- Cr2TiN3 in Immm: DFT (PBE) V/N 9.1 Å³ per atom
- TiVPd2Ga2 in P63/mmc: r2SCAN meta-GGA V/N 15.2 Å³ per atom
- KCuS in Pnma: r2SCAN meta-GGA calculated smallest direct gap 1.97 eV
- Rb2MgSiS4 in I-42d: r²SCAN+rVV10 net magnetic moment μ 0.00 μ_B/atom